DFT results

| Crystal | Symmetry | Method | Result |
|---|---|---|---|
| rhombohedral Ga₇P₅Sb₂ | R3m | SevenNet-0 (machine-learned potential) | G_VRH 23.22 GPa; Young's modulus E in the Hill approximation 61.79 GPa; elastic tensor component C11 93.00 GPa; elastic tensor component C12 44.46 GPa; elastic tensor component C13 41.09 GPa; elastic tensor component C33 107.5 GPa |
| tetragonal CaAl₂Te₄ | P-42m | PET-OMAD-S (machine-learned potential) | G_VRH 5.20 GPa; Young's modulus E in the Hill approximation 14.58 GPa; elastic tensor component C11 37.12 GPa; elastic tensor component C12 32.88 GPa; elastic tensor component C13 16.68 GPa; elastic tensor component C33 27.44 GPa |
| monoclinic Zn₂MnWO₆ | P2₁/c | PET-OMat-S (machine-learned potential) | G_VRH 65.36 GPa; Young's modulus E in the Hill approximation 169.8 GPa; highest Γ-point phonon frequency of the simulation cell 756.8 cm-1; polycrystalline Poisson's ratio ν (Hill average) 0.299; isotropic aggregate VP 5.771 km s⁻¹; transverse sound velocity vt of the polycrystalline aggregate 3.091 km s⁻¹ |
| orthorhombic Co₃GeSi | Cmcm | PET-OMat-S (machine-learned potential) | G_VRH 75.25 GPa; Young's modulus E in the Hill approximation 198.5 GPa; polycrystalline Poisson's ratio ν (Hill average) 0.319; isotropic aggregate VP 6.083 km s⁻¹; transverse sound velocity vt of the polycrystalline aggregate 3.136 km s⁻¹; Debye characteristic temperature from elastic data 456.1 K |
| CuAu-ordered InGaSb₂ | - | SevenNet-l3i5 (machine-learned potential) | G_VRH 14.84 GPa; Young's modulus E in the Hill approximation 38.64 GPa; elastic tensor component C11 56.30 GPa; elastic tensor component C12 17.95 GPa; elastic tensor component C13 24.38 GPa; elastic tensor component C33 46.16 GPa |
| monoclinic AgGaSe₂O₈ | C2/m | MACE-MPA-0 (machine-learned potential) | G_VRH 15.01 GPa; Young's modulus E in the Hill approximation 40.17 GPa; polycrystalline Poisson's ratio ν (Hill average) 0.338; isotropic aggregate VP 3.797 km s⁻¹; transverse sound velocity vt of the polycrystalline aggregate 1.879 km s⁻¹; Debye characteristic temperature from elastic data 254.1 K |
| trigonal Ni₇Cu₂ | P-31m | MEAM (force field) | G_VRH 82.58 GPa; Young's modulus E in the Hill approximation 214.5 GPa; elastic tensor component C11 313.6 GPa; elastic tensor component C12 122.5 GPa; elastic tensor component C13 97.16 GPa; elastic tensor component C33 337.5 GPa |
| Lu3Pb7 | Cmmm | PET-OMat-S (machine-learned potential) | G_VRH 21.69 GPa; Young's modulus E in the Hill approximation 56.94 GPa; polycrystalline Poisson's ratio ν (Hill average) 0.313; isotropic aggregate VP 2.625 km s⁻¹; transverse sound velocity vt of the polycrystalline aggregate 1.370 km s⁻¹; Debye characteristic temperature from elastic data 149.6 K |
| WMo6 | C2/m | PET-OMat-S (machine-learned potential) | G_VRH 115.9 GPa; Young's modulus E in the Hill approximation 301.7 GPa; polycrystalline Poisson's ratio ν (Hill average) 0.302; isotropic aggregate VP 5.993 km s⁻¹; transverse sound velocity vt of the polycrystalline aggregate 3.192 km s⁻¹; Debye characteristic temperature from elastic data 422.8 K |
| orthorhombic CaIrAu | Imma | PET-OMat-S (machine-learned potential) | G_VRH 47.74 GPa; Young's modulus E in the Hill approximation 125.6 GPa; polycrystalline Poisson's ratio ν (Hill average) 0.316; isotropic aggregate VP 3.826 km s⁻¹; transverse sound velocity vt of the polycrystalline aggregate 1.985 km s⁻¹; Debye characteristic temperature from elastic data 245.3 K |
| Zr2Nb2Cr6CoNi | P2/m | MACE-MPA-0 (machine-learned potential) | G_VRH 66.11 GPa; Young's modulus E in the Hill approximation 177.8 GPa; polycrystalline Poisson's ratio ν (Hill average) 0.345; isotropic aggregate VP 6.023 km s⁻¹; transverse sound velocity vt of the polycrystalline aggregate 2.930 km s⁻¹; Debye characteristic temperature from elastic data 403.4 K |
| Ca3PbH2 | Cmcm | r²SCAN | G_VRH 26.62 GPa; Young's modulus E in the Hill approximation 64.32 GPa; polycrystalline Poisson's ratio ν (Hill average) 0.208; isotropic aggregate VP 4.199 km s⁻¹; transverse sound velocity vt of the polycrystalline aggregate 2.549 km s⁻¹ |